{"compound": "CaPt₂InSn", "space_group": "P2₁/m", "method": "r²SCAN", "ε″ (interband, 3 eV)": 7.2, "ε″ (interband, 5 eV)": 5.7}
{"compound": "BaPdSi₂", "space_group": "Cmcm", "method": "r²SCAN", "ε″ (interband, 0.5 eV)": 41, "ε″ (interband, 0.75 eV)": 30, "ε″ (interband, 1 eV)": 20, "ε″ (interband, 1.25 eV)": 14, "ε″ (interband, 1.5 eV)": 12, "ε″ (interband, 2 eV)": 9.5}
{"compound": "Ni5Si2", "space_group": "Cccm", "method": "r²SCAN", "ε″ (interband, 3 eV)": 9.4, "ε″ (interband, 5 eV)": 8.0}
{"compound": "Ta₆NbAl", "space_group": "Pm3̄", "method": "r²SCAN", "ε″ (interband, 0.5 eV)": 119, "ε″ (interband, 0.75 eV)": 91, "ε″ (interband, 1 eV)": 77, "ε″ (interband, 1.25 eV)": 51, "ε″ (interband, 1.5 eV)": 39, "ε″ (interband, 2 eV)": 28}
{"compound": "Nb₆RhSn", "space_group": "Pm3̄", "method": "r²SCAN", "ε″ (interband, 3 eV)": 16, "ε″ (interband, 5 eV)": 9.2}
{"compound": "ordered In₀.₅Ga₀.₅Sn₂", "space_group": "Immm", "method": "r²SCAN", "ε″ (interband, 0.5 eV)": 89, "ε″ (interband, 0.75 eV)": 94, "ε″ (interband, 1 eV)": 87, "ε″ (interband, 1.25 eV)": 61, "ε″ (interband, 1.5 eV)": 40, "ε″ (interband, 2 eV)": 23}
{"compound": "BaCu4Zn9", "space_group": "I4/mcm", "method": "r²SCAN", "ε″ (interband, 0.5 eV)": 117, "ε″ (interband, 0.75 eV)": 74, "ε″ (interband, 1 eV)": 41, "ε″ (interband, 1.25 eV)": 27, "ε″ (interband, 1.5 eV)": 23, "ε″ (interband, 2 eV)": 20}
{"compound": "Zr₃SnN", "space_group": "Cmcm", "method": "r²SCAN", "ε″ (interband, 0.5 eV)": 48, "ε″ (interband, 0.75 eV)": 37, "ε″ (interband, 1 eV)": 30, "ε″ (interband, 1.25 eV)": 24, "ε″ (interband, 1.5 eV)": 22, "ε″ (interband, 2 eV)": 15}
{"compound": "A15 Nb₃Te", "method": "r²SCAN", "ε″ (interband, 3 eV)": 27, "ε″ (interband, 5 eV)": 7.5}
{"compound": "Ti₃IrGa₂", "space_group": "P4/mmm", "method": "r²SCAN", "ε″ (interband, 0.5 eV)": 61, "ε″ (interband, 0.75 eV)": 48, "ε″ (interband, 1 eV)": 39, "ε″ (interband, 1.25 eV)": 33, "ε″ (interband, 1.5 eV)": 28, "ε″ (interband, 2 eV)": 23}
{"compound": "La₂YAg₆", "space_group": "P6/mmm", "method": "r²SCAN", "ε″ (interband, 0.5 eV)": 62, "ε″ (interband, 0.75 eV)": 48, "ε″ (interband, 1 eV)": 39, "ε″ (interband, 1.25 eV)": 33, "ε″ (interband, 1.5 eV)": 22, "ε″ (interband, 2 eV)": 8.4}
{"compound": "Au₃InGa₇", "space_group": "R3̄c", "method": "r²SCAN", "ε″ (interband, 3 eV)": 13, "ε″ (interband, 5 eV)": 3.9}